Calculated properties

Compound	Space group	System	Functional	Remark	Result
amorphous In-Ga-O with In:Ga = 1:5	-	O atom (neighbours Ga at 1.82 Å (which has 4 O), Ga at 1.88 Å (4 O), Ga at 2.04 Å (4 O); 2.3 Å from the defect) at an O vacancy (charge 0; the missing O was bonded to 3 Ga; nearest metals Ga at 1.5 Å, Ga at 1.6 Å, Ga at 2.2 Å, Ga at 3.5 Å and Ga at 3.9 Å), spectral broadening 1 eV, measured ZnO peak used as the energy calibration standard	LAK with a full core hole on r²SCAN geometries	not checked against measurements; a learned potential made the glass	oxygen K-edge photoabsorption cross section at peak 1 of 4 1.02 Mb; O K-edge XAS intensity at the top of peak 2 of 4 (as a cross section) 0.97 Mb; σ_abs at the 3rd of 4 O K-edge peaks 0.76 Mb; O K-edge XAS peak cross-section (peak 4 of 4) 0.36 Mb
isolated Sb atom adsorbed on the clean α-Al₂O₃(0001) surface	-	-	r²SCAN+rVV10	not checked against measurements	adatom adsorption energy, E_ads = E(slab+atom) − E(slab) − E(atom) -1.100 eV
HfO₂ on SiO₂/Si(001)	-	added O atom (bonded to 2 Si at 1.62 Å with an angle of 162°; 3.5 Å into the Si from the Si/SiO2 interface at the channel's upper face) at interstitial O (charge 0; 3.5 Å into the Si from the Si/SiO2 interface at the channel's upper face) in a stack	HSE06 ΔSCF	atoms' shifts narrowly missed their lab check; one small model of the interface; includes this model's interface dipole	O 1s core-level shift relative to the mean binding energy inside the defect-free amorphous SiO₂ on the channel's upper face -1.46 eV
reaction W((CH3)3CN)2(N(CH3)2)2(g) + BH3(g) → W(s) + BH2N(CH3)2(g) + HN(CH3)2(g) + 3 C2H4(g) + 2 HCN(g) + 2 H2(g)	-	-	ωB97M(2) with measured sublimation enthalpies	the same calculation in ωB97M-V missed its lab check	heat of reaction at 298 K (ΔH) 4.88 eV
amorphous In-Ga-O with In:Ga = 2:1	-	In atom (neighbours O at 2.07, 2.07, 2.07, 2.11 and 2.34 Å; nearest metal Ga at 3.09 Å), quenched structure 6, no defects	r²SCAN ΔSCF	not checked against measurements; a learned potential made the glass	In 3d core-level shift (CLS) from the mean In binding energy in the pristine film -0.02 eV
a-In–Ga–Zn–O with cation ratio In:Ga:Zn = 5:1:6	-	O atom (bonded to 2 In and 2 Zn; 3.52 Å from the defect) at interstitial H (charge +1; as a hydroxyl; nearest metals Zn at 2.4 Å, In at 2.5 Å, In at 2.6 Å, In at 2.7 Å and In at 3.0 Å)	LAK on r²SCAN geometries	such values missed their lab check; a learned potential made the glass; the structure isn't a minimum in HSE06	C_Q(¹⁷O) 3.13 MHz
Mg₃CdTe₄	#215	interstitial palladium atom, ordered alloy	HSE06	-	shortest Pd–Te separation, defect charge +1 2.67 Å
wz-ZnO:Na,In with 8.33% Na and 8.33% In as percentages of all cation sites	-	stress-free, single Zn₄₀Na₄In₄O₄₈ special quasirandom structure, lowest-barrier path found without constraints for polarization reversal in 48 formula units	LDA	not checked against measurements	polarization switching barrier 56.2 meV per formula unit
CuAu-I ordered InGaAs₂	#115	silver on the gallium site, ordered alloy, lowest-energy configuration for each charge state	HSE06	not checked against measurements	double acceptor level (-1/-2) above Ev 0.48 eV; pressure coefficient of the energy separation from the VBM up to the (-1/-2) level 14 meV/GPa; pressure coefficient of the (-1/-2) transition level relative to the conduction band, as depth below the CBM 90 meV/GPa
a 6-atom Ni cluster on bare rutile TiO2(110)	-	lowest heaped or upright form	r²SCAN+rVV10	depends on the slab's thickness	r_min(Ni-Ni) within the cluster 2.27 Å; shortest distance to a surface O atom 1.98 Å; Bader charge transfer from the cluster to the support (positive when the cluster loses electrons) 1.47 e; ms of the cluster (Hirshfeld, net) 5.2 μ_B; cluster–support adhesion energy, E_adh (gas-phase cluster fixed in the adsorbed geometry as reference, positive for binding) 7.19 eV
a-In–Ga–Zn–O with cation ratio In:Ga:Zn = 3:2:1	-	In atom (bonded to 6 O at 2.13 to 2.28 Å), quenched structure 3, no defects	r²SCAN with semicore states	such values missed their lab check, which had only other elements; a learned potential made the glass	¹¹⁵In nuclear quadrupole coupling constant (C_Q) -116 MHz
polar orthorhombic (Pca21) HfO₂ with N on 3.12% of the anion sites and compensating vacancies on 1.56% of the O sites	-	Hf₃₂O₆₁N₂ supercell of a (001) film at 0% biaxial strain, uniform switching path through the tetragonal structure	LDA	the same calculation in r2SCAN+rVV10 missed its lab check; real films switch at far lower fields	Ec (intrinsic, max. path slope, forward) 16.3 MV/cm; ideal coercive field from the steepest point of the switching energy profile, backward 13.1 MV/cm
gaseous LuMe	-	name: methyllutetium	binary-encounter-Bethe (BEB) theory on G0W0 levels//ωB97X-D3(BJ)	not checked against measurements	σ_ion (total, electron impact, 50 eV) 9.23 Å²; σ_ion (total, electron impact, 70 eV) 9.35 Å²; σ_ion (total, electron impact, 100 eV) 8.92 Å²; σ_ion (total, electron impact, 200 eV) 7.16 Å²; σ_ion (total, electron impact, 500 eV) 4.59 Å²; σ_ion (total, electron impact, 1000 eV) 3.04 Å²
a free-standing (0001) film of 10 cation layers cut from wurtzite (P63mc) ZnO	-	2×2 cell, with 1 × (O²⁻ added on the positive face and O²⁻ taken off on the negative face) per 36 Å² cell	r²SCAN+rVV10	not checked against measurements; the relaxation didn't fully converge; unsure, as the film's gap is nearly or fully closed in r2SCAN+rVV10	surface energy γ (mean of both faces) 1.78 J m-2; total energy with respect to the bulk wurtzite structure (space group P63mc) 200.8 meV per cation; reaction energy ΔEr for placing charges on the bare slab's two surfaces (per pair, exothermic if negative) -1.690 eV; vacuum level offset ΔE_vac (positive polar face minus negative polar face) 0.26 eV
F-modified Si(100) (13.5 F nm⁻² added to the bare p(2×2) buckled-dimer reconstruction)	-	one impact of a neutral 25 eV Kr atom, incident normal to the surface, aimed at a point 0.1 Å from the highest Si atom, on a line 1.30 Å from F 0.8 Å above the top and 1.50 Å from F 0.6 Å above the top, slab at 0 K, depths below the host's highest atom, with negative values above it	r²SCAN molecular dynamics	one trajectory, not a mean	change in potential energy ΔU at t = 88 fs 15.01 eV; change in potential energy ΔU at t = 130.3 fs 13.99 eV; change in potential energy ΔU at t = 171.8 fs 15.01 eV; change in potential energy ΔU at t = 212.2 fs 14.93 eV; change in potential energy ΔU at t = 253.8 fs 13.68 eV; change in potential energy ΔU at t = 295.8 fs 13.69 eV
H diffusion along the coincidence interface of Rh(111) with Ta-terminated WC-type TaN(0001)	-	16:13 coincidence cell, rotation angle 13.9°, TaN strained by 1.5% and 1.5%	r2SCAN	this method missed its lab check; an idealized interface	energy of the segregated solute minus that at its most stable site in bulk Rh -0.49 eV
ZrSiO₄	#141	lanthanum-vacancy pair (La_{Zr}–V_{O}), charge +2, spin 1/2, about C1 symmetry, nucleus: Zr with 8 O at 2.05 to 2.31 Å, 2.12 Å from the atom with the most spin	PBEsol on HSE06 geometries	the defect's images may have set the spin's place	⁹¹Zr quadrupole coupling constant CQ -23.6 MHz; site spin magnetisation (Voronoi-cell integration) -0.009 electrons
GaP	-	rhenium on the gallium site	r²SCAN with HSE06 band edges	-	upper limit of the stable charge-state range 1 e
amorphous In-Ga-O with In:Ga = 1:2	-	O atom (neighbours Ga at 1.86 Å (which has 4 O), Ga at 1.90 Å (5 O), In at 2.07 Å (5 O); 3.8 Å from the defect) at an O vacancy (charge 0; the missing O was bonded to 1 In and 2 Ga; nearest metals Ga at 1.7 Å, In at 1.8 Å, Ga at 2.4 Å, Ga at 3.4 Å and Ga at 3.4 Å), spectral broadening 1 eV, measured ZnO peak used as the energy calibration standard	r²SCAN with a full core hole	not checked against measurements; a learned potential made the glass; it may ionize in a larger cell	O K-edge XAS cross section at the maximum of the sole peak 1.11 Mb
OH-covered amorphous HfO₂ (6.7 nm⁻²) whose OH was then replaced by Br at 6.7 nm⁻²	-	recoil ejection of HfBr3 from the surface, collective kick of the HfBr₃ unit (shared ligands in) along the surface normal, outward, 2 Hf–O and 1 Br–Hf bonds to the surface, Hf at −2.07 Å relative to the highest atom, 1.19 nm² cell, 0 K	r²SCAN molecular dynamics	not checked against measurements; it probably comes clear as an ion, and the cost of making it neutral is counted; may be off, as the trajectory didn't conserve energy well; a learned potential made the glass; the threshold for a recoil of one of its atoms alone could be quite different	Eth for ejection of Hf as HfBr₃O 10.4 eV
AlN(10-10), with one NH2 on each top Al and one H on each top N	-	surface N atom (bonded to 2 H and Al, and to Al of the adsorbate; donating 2 H bonds to N; level with the adsorbate-free surface's top heavy atom; one of 2 alike) beside the adsorbed product of the step N-AlMe(OiPr)* + N2H4 → N-Al(OiPr)(NHNH2)* + CH4 (earlier: AlMe2(OiPr) monomer binds at N-H and loses Me as CH4), coverage 1.08 per nm²	r²SCAN on r²SCAN+rVV10 geometries	the product may have lower forms	ground-state Bader charge of N -1.69 e; atoms-in-molecules (AIM) charge on N with the core vacancy present and its charge counted -1.49 e
Pd₂Si	#189	Mo solute, element-rich limits at μi = μi(pure element) or where a vacancy formation energy reaches zero, other compounds neglected	optB86b-vdW on r²SCAN geometries	the same calculation in r2SCAN missed its lab check	equilibrium Ea for Pd-vacancy-assisted diffusion from the ground-state site, Pd-rich 3.26 eV; equilibrium activation energy Q for diffusion via Pd vacancies in the Si-rich limit, measured from its lowest-energy site 1.89 eV
HfHNF* → HfNF* + H* on Hf/N-terminated HfN(100)	-	-	optB88-vdW//rev-vdW-DF2	this method puts whole depositions too far uphill	ΔEr (each adsorbed species calculated separately) 0.52 eV
WC	#187	WC-type phase, preloaded to 2 GPa in hydrostatic tension, then stretched along [0001], other stresses kept at their preload values, stress and strain measured from the preloaded state	r2SCAN	-	smallest Christoffel matrix eigenvalue ρv² over all directions at 10% tensile strain 191.6 GPa
TiN(001)–amorphous SiO₂–TiN(001) junction with O added at an areal density of 1.7 nm⁻²	-	O atom (bonded to 2 Si at 1.57 to 1.59 Å with an angle of 154°; 2.5 Å from the defect's centre; 3.4 Å into the amorphous SiO2 from the electrode's outer plane) at interstitial O (1.8 Å into the amorphous SiO2 from the electrode's outer plane) in a stack	PBEsol ΔSCF on r²SCAN geometries	atoms' shifts narrowly missed their lab check; one small model of the interface	EB(O 1s, with defect) − EB(O 1s, same atom without defect) -0.03 eV; initial-state contribution to the O 1s core-level shift relative to the same atom without the defect -0.51 eV; ΔEB^final(O 1s), screening term only, vs. the same atom without the defect 0.48 eV
a single Cr adatom on Ru(0001), with a full layer of H in fcc hollows	-	-	r²SCAN+rVV10	-	shortest adatom–H bond length at the saddle point of the hop with the lowest activation energy 1.84 Å; height h at the TS of the most favorable hop, above the top atom of the clean surface 1.14 Å; q_Bader at the saddle point of the easiest hop 0.82 e; absolute Hirshfeld spin moment of the adatom at the saddle point of the easiest hop 4.22 μ_B
wurtzite GaN	P63mc	In on Ga's site next to a vacancy of Ga, charge -1, spin 1, about Cs symmetry, nucleus: Ga with 4 N at 1.92 to 1.95 Å, 1.93 Å from the atom with the most spin, mean of 2 alike	HSE06	the isotropic part lacks core polarization	smallest-magnitude principal value of the ⁶⁹Ga hyperfine tensor -44.8 MHz; gallium-69 hyperfine parameter along the principal axis of second-strongest coupling -49.3 MHz; ⁶⁹Ga principal hyperfine coupling constant (largest in magnitude) -50.8 MHz
rearranged m-ZrO₂(001) slab with HCl adsorbed on the bare surface at an areal density of 5.6 nm⁻²	-	cell area 1.07 nm²	r²SCAN+rVV10	a rebuilt layer, which a real surface needn't reach	mean QTAIM (Bader) atomic charge of added Cl bonded to 2 Zr -0.70 e; mean Cl-Zr bond length for added Cl bonded to 2 Zr 2.760 Å
zinc-blende InP	F-43m	Be on In's site next to O on P's site, charge +2, Cs symmetry, local vibrational mode: the 2nd highest of 8 found about its light atoms	RPBE at r²SCAN's lattice	-	harmonic mode frequency ω (64-site supercell, Brillouin zone sampled at one point) 773 cm⁻¹
cleavage reaction N₂H₄(a) → 2 NH₂(a) on the PF₃-covered Ir(111) facet (2.9 PF₃ per square nanometre)	-	A = 1.03 nm²	harmonic transition-state theory on rev-vdW-DF2	this method missed its lab check on clean surfaces' barriers; the barrier may be too low, as DFT didn't follow the whole path	decadic logarithm of the forward rate coefficient in s⁻¹ at 200 °C 10.3; decadic logarithm of the forward rate coefficient in s⁻¹ at 300 °C 10.8; decadic logarithm of the forward rate coefficient in s⁻¹ at 400 °C 11.1; base-10 logarithm of the per-site reverse rate constant in s⁻¹ at 300 °C and unit coverages 1.9
amorphous Ga-Zn-O with Ga:Zn = 5:1	-	O atom (neighbours Ga at 1.82 Å (which has 4 O), Ga at 1.90 Å (3 O), Zn at 1.98 Å (4 O); 2.97 Å from the defect) at an O vacancy with one H 2.1 Å away (charge -1; as H on metal; the missing O was bonded to 3 Ga; the metals nearest to the vacant site are Ga at 1.5 Å, Ga at 1.6 Å, Ga at 2.1 Å, Ga at 3.2 Å and Zn at 3.3 Å)	LAK ΔSCF on r²SCAN geometries	not checked against measurements; a learned potential made the glass; metals trap two of the electrons; without the cell's charged background, about 0.2 eV higher per unit of positive charge	O 1s core-level shift (CLS) from the mean O binding energy in the pristine film -0.43 eV
interstitial H in amorphous In-Ga-Zn oxide (In:Ga:Zn = 1:1:2)	-	162-atom sample no. 3, Fermi level at the conduction band minimum, against ½H2	HSE06 (relaxed in HSE06)	a learned potential made the glass; the activation energy is too high, to judge by measurements	sum of the lowest formation energy and the long-range migration barrier, charge +1 0.13 eV